DFT results

- Bi2Sb2SeTe2S3, Si_Sb (3-fold site) in a sheet, doped with 25% silicon: HSE06@PBE ionization energy 5.25 eV
- CuBiTeSe (Pmc21), (010) surface, 4.4 Å film: PBE+D3 ionization energy 4.60 eV
- ordered Cd0.5Zn0.5Te (P3m1, trigonal), (11-20) face, 6.8 Å thin film: PBE+D3(BJ) ionization energy 5.38 eV
- ordered Ga0.5Al0.5P (Pmc21, orthorhombic), (0 1 0) face, 6.7 Å thin film: PW91 ionization energy 5.56 eV